Simulation summary

## WMn (space group P4/mmm)
DFT (r2SCAN) results
remark: doubtful: it includes the strain energy of another functional's geometry
E$_{form}$: 0.3 eV/atom

## Ag$_4$FCl$_3$ (space group P4/mmm), -0.5% isotropic strain within the (110) plane
GFN1-xTB (tight binding) results
theoretical lowest direct bandgap: 2.358 eV

## Ga2PAs (space group R3m), on the lattice of In2PAs
GFN1-xTB (tight binding) results
remark: without LO-TO splitting
top zone-centre optical mode: 235 cm^-1

## molybdenum ditelluride, 2D sheet
WC results
in-plane ⟨Y$_{2D}$⟩: 84.82 N/m

## NiCuSbAs (space group P3m1)
PET-OMat-S (machine-learned potential) results
bulk modulus B: 99 GPa

## Rb2Cr2Sb2O7 (space group C2/m)
PBE+U results
E$_{form}$: -1.9 eV/atom

## Sc$_4$Fe$_2$InAl (space group Pmmm), +1.2% isotropic strain within the (010) plane
DFT-PBE results
density of states within about 0.2 eV of the Fermi energy: 0.386 states/eV per atom
strain energy: 2.761 meV atom⁻¹
half-trace of the in-plane stress tensor (compression negative): 2.011 GPa

## Hf4TiSnSi2O16 (space group P-4m2)
DFT (LDA) results
electron band mass: 0.72 m₀